Simulation summary

HSE06 predicts that a H$_{\mathrm{i}}$-F$_{\mathrm{O}}$ pair in bixbyite scandium oxide has a net spin moment (charge +2) of 0 μB, a net spin moment (charge 0) of 0 μB, a net spin moment (charge -1) of 1 μB and a net spin moment (charge -2) of 0 μB. r2SCAN predicts that NdAu3Al7 (0001) (space group R-3c, #167) (3 Al termination above Nd) has a work function of 3.67 eV.